Simulation summary

DFT (LDA) run on RhPdCu₆ (P4/mmm, No. 123) (remark: doubtful: it includes the strain energy of another functional's geometry) finished: ΔE_f = 0.0 eV/atom
hybrid DFT (HSE06) run on PbHg₄S₅ (Imm2, No. 44) finished: a = 4.235 Å, unit-cell parameter b = 21.86 Å, unit-cell edge length c = 5.978 Å, mass density = 7.020 g/cm³, average distance from each atom to its closest neighbor = 2.587 Å
DFT (r2SCAN) run on ordered RbCd₀.₅Zn₀.₅F₃ (Fm-3m, No. 225) finished: a = 8.525 Å, mass density = 4.961 g/cm³, average distance from each atom to its closest neighbor = 2.251 Å
PET-OMat-S (machine-learned potential) run on Pb2FeNbO6 (P4/mmm) (remark: without LO-TO splitting) finished: highest-frequency Γ mode without LO–TO splitting = 684 cm⁻¹
GW (G0W0@HSE06) run on Au2SbAsS4 (P1) finished: calculated energy gap = 1.5 eV
r²SCAN+D3(BJ) run on wurtz-stannite ZnAg₂SiS₄ finished: hole conductivity effective mass (directional harmonic mean) = 1.006 m₀
rVV10 run on SbI₃Br₂Cl₆ (P-1, No. 2), at 1.5 GPa finished: mean atomic volume = 30 A^3/atom
DFT (PBEsol) run on InGaSe2 (P21/m) (remark: doubtful: it relaxed to a cell whose proportions differ from the given one's by over 8%) finished: frequency of the highest optical mode at Γ in the computed cell = 298.7 cm⁻¹